DFT results

When gaseous TiCp(NMe2) (name: (cyclopentadienyl)(dimethylamido)titanium) is calculated with r²SCAN-D4//ωB97X-D3(BJ) (remark: not checked against measurements), the vertical ionization potential is 5.84 eV and the first adiabatic ionization energy (cation relaxes to a rearranged structure) is 5.57 eV. When the gas-phase reaction MoO2Br2 + C6H5OH → MoO(OC6H5)(OH)Br2 (second reactant: a molecular model of a phenolic hydroxyl; surface modeled: an oxidised carbon mask, or a resist) is calculated with PBE0-D3(BJ)//ωB97X-D3(BJ) (remark: not checked against measurements), the ΔH‡(298 K) relative to separated reactants on the singlet surface is 63.8 kJ mol⁻¹. When the aqueous cleavage of the Si-Cl bond of SiH(SiH3)2-Cl (a cluster model of silicon after a halogen's etch) by HF2⁻ (3 further explicit waters, etchant at 1 mol/L, associative path) is calculated with DLPNO-CCSD(T)/CBS//B3LYP-D4 plus ωB97M-V/SMD solvation (remark: this method missed its lab check), the G_rel of the reactant complex (RC) at 25 °C, with the infinitely separated reactants set to zero is 22.3 kJ mol⁻¹, the free energy ΔG of the reaction intermediate referenced to infinitely separated reactants (adduct, 25 °C) is -3.8 kJ mol⁻¹ and the ΔG(separated reactants → product complex) at 25 °C is -22.8 kJ mol⁻¹. We ran PBEsol + defect scattering theory on Be_Mo in cubic molybdenum (Im-3m, #229) and found that its residual resistivity increase per at.% of defects, dilute limit is 5.09 μΩ cm per at.%. When the Σ5 (210)[001] symmetric tilt grain boundary in fcc Cu (extension normal to the interface at 0 K, in-plane cell vectors frozen, 30-site bicrystal, minimum width 3.6 Å, interfaces 12 Å apart, 450 eV kinetic energy cutoff, strain relative to the solute-free bicrystal length, tensile stress positive) is calculated with DFT-PBEsol, the normal traction at 18% strain is 20.2 GPa and the normal traction at 21% strain is 21.4 GPa. We ran PBEsol on rescaled r²SCAN geometries on a free-standing (010) nanofilm (thickness 0.62 nm) of orthorhombic titanium disilicide (Fddd, #70) (a < b < c, 9 atomic layers thick, both surfaces Si-terminated, cut 0.72 Å above the next Ti plane, T = 300 K, transport along [100]) (remark: not checked against measurements) and found that its ballistic conductance per unit width for a Fermi level shift of -0.2 eV is 3.17 G₀/nm, its ballistic conductance per unit width for a Fermi level shift of -0.1 eV is 3.51 G₀/nm, its ballistic conductance per unit width for a Fermi level shift of +0.1 eV is 4.34 G₀/nm and its ballistic conductance per unit width for a Fermi level shift of +0.2 eV is 4.43 G₀/nm. We ran RPBE + harmonic transition-state theory on rescaled rev-vdW-DF2 geometries and vibrations on inward hopping of C at the Ru (0001) facet (C at 1.7 at./nm², from its strongest binding site on the surface to its strongest within 2.15 Å below it) and found that its log₁₀ k (T = 200 °C, k in s⁻¹) is -3.7, its log₁₀ k (T = 300 °C, k in s⁻¹) is -0.8 and its log₁₀ k (T = 400 °C, k in s⁻¹) is 1.2. We ran rev-vdW-DF2 on (CH3)3CN adlayer on Si-terminated Mo3Si(110) (2.03 nm² surface supercell) (remark: not checked against measurements; the surface itself rearranges; a forced packing, past saturation; may be far too high, as forms that rebuild the surface were set aside) and found that its coverage-dependent average formation energy per adsorbate, θ = 4.9 nm⁻², relative to CH4, NH3 and H2 in the gas phase is 3.41 eV.